Computed values

O vacancy with added H near the amorphous Al₂O₃/amorphous SiO₂ interface, 0.6 angstroms inside the Al₂O₃ (amorphous) from interface 1
functional: TASK
remark: one site in one model; a metastable level in HSE06; includes a wider rearrangement of the stack; the same calculation in HSE06 missed its lab check
transition level above valence band of amorphous Al2O3 (0/-1): 3.36 eV